{"formula": "amorphous Al2O3 with 7.2 OH groups/nm²", "case": "C atom (bonded to 3 H and N; one of 2 alike) of intact adsorbed SiMe3(NMe2), at a coverage of 0.90/nm²", "xc": "r2SCAN+rVV10", "remark": "one small patch, and a learned potential made the glass; the surface is metastable, as it has a lower form", "shortest bond length C-H [Å]": 1.09, "longest bond length C-H [Å]": 1.10, "bond length C-N [Å]": 1.49, "height above the adsorbate-free surface's top heavy atom [Å]": 0.4}
{"formula": "amorphous SiO2 with 4.1 OH per nm²", "case": "C atom (in a molecule with no bond to the surface; bonded to 2 H and 2 C) of intact adsorbed Si(nPr)Cl3, coverage 0.69 per nm²", "xc": "r2SCAN+rVV10", "remark": "one small patch, and a learned potential made the glass; the surface is metastable, as it has a lower form", "shortest bond length C-H [Å]": 1.09, "longest bond length C-H [Å]": 1.10, "shortest bond length C-C [Å]": 1.52, "longest bond length C-C [Å]": 1.53, "height above the adsorbate-free surface's top heavy atom [Å]": -0.6}
{"formula": "bare Ru(0001)", "case": "C atom (in C9H9O3Ru; bonded to 2 H, C and Ru, and to Ru of the surface) of the adsorbed product of the step Ru(dmbd)(CO)3 → C9H9O3Ru* + H* (Ru(dmbd)(CO)3 dissociates at a C-H bond of one of the diene's methyls; dmbd = 2,3-dimethylbutadiene), coverage 0.99 per nm²", "xc": "r2SCAN+rVV10", "remark": "the product may have lower forms", "shortest bond length C-H [Å]": 1.08, "longest bond length C-H [Å]": 1.11, "bond length C-C [Å]": 1.46, "bond length C-Ru [Å]": 2.23, "bond length C-Ru (to the surface) [Å]": 2.37, "height above the adsorbate-free surface's top heavy atom [Å]": 2.4}
{"formula": "amorphous HfO2 with 6.7 OH groups/nm²", "case": "C atom (bonded to 2 H and 2 C; level with the adsorbate-free surface's top heavy atom) of intact adsorbed BuSH, at a coverage of 0.84/nm²", "xc": "r2SCAN+rVV10", "remark": "one small patch, and a learned potential made the glass", "shortest bond length C-H [Å]": 1.09, "longest bond length C-H [Å]": 1.10, "bond length C-C [Å]": 1.52}
{"formula": "Mo(110) slab with a p(2×1) array of O adatoms in threefold-coordinated hollows (½ monolayer)", "case": "C atom (in C9H17N2Zr; bonded to 3 H and N; one of 4 alike) of reacted ZrCp(NMe2)3 (split into C9H17N2Zr (on Mo and O) and C2H6N (on Mo)), at a coverage of 0.89/nm²", "xc": "r2SCAN+rVV10", "remark": "other products may be lower", "shortest bond length C-H [Å]": 1.09, "longest bond length C-H [Å]": 1.10, "bond length C-N [Å]": 1.46, "height above the adsorbate-free surface's top heavy atom [Å]": 2.3}